We ran PBEsol on ZrWO₄ (space group I4₁/amd) and found that its N(E) within ~0.4 eV of EF is 0.662 states/eV per atom.
We ran PBEsol on a neutral vacancy on the P sublattice in BaPd₄BiP₂ (space group P4/mmm) (32-atom simulation cell) and found that its N(E) within ~0.4 eV of EF is 0.624 states/eV per atom.
When Sc₆As₃PS₂ (space group P1̄) is calculated with PBEsol, the N(E) within ~0.4 eV of EF is 0.298 states/eV per atom.
We ran AM05 on Co₆HfZr₂Si₆ (space group I4/mmm) and found that its N(E) within ~0.4 eV of EF is 0.589 states/eV per atom.
When Cr at the Nb position in NbAu₂ (space group P6/mmm) (1 of 9 replaced) is calculated with r2SCAN, the N(E) within ~0.4 eV of EF is 0.399 states/eV per atom, the near-EF spin polarization is 13.10 %, the total spin moment per cell is 3.305 Bohr magnetons and the maximum spin magnetic moment on a single atom is 3.811 Bohr magnetons.
We ran r2SCAN on Cu at the Ni position in BaCaNi₂Si₂ (space group P4mm) (1 of 8 replaced) and found that its N(E) within ~0.4 eV of EF is 0.641 states/eV per atom.
When a neutral vacancy on the Ni sublattice in Ti₂CoNi₂Si₁₀ (space group R3̄m) (45-atom simulation cell) is calculated with GAM, the N(E) within ~0.4 eV of EF is 0.334 states/eV per atom.
When Cu at the Co position in WRh₂Co (space group Amm2) (1 of 8 replaced) is calculated with WC, the N(E) within ~0.4 eV of EF is 0.732 states/eV per atom, the near-EF spin polarization is -3.78 %, the total spin moment per cell is 3.374 Bohr magnetons and the maximum spin magnetic moment on a single atom is 0.595 Bohr magnetons.